First-principles data

- CaSc4Sb5 (space group Immm): r2SCAN+rVV10 imaginary part of the dielectric constant due to interband transitions at 0.5 eV 25, imaginary part of the dielectric constant due to interband transitions at 0.75 eV 14, imaginary part of the dielectric constant due to interband transitions at 1 eV 17, imaginary part of the dielectric constant due to interband transitions at 1.25 eV 17, imaginary part of the dielectric constant due to interband transitions at 1.5 eV 13, imaginary part of the dielectric constant due to interband transitions at 2 eV 12
- Y-Au-Ga compound YAu$_7$Ga$_5$ (space group Imm2): r²SCAN imaginary part of the dielectric constant due to interband transitions at 3 eV 10, imaginary part of the dielectric constant due to interband transitions at 5 eV 5.6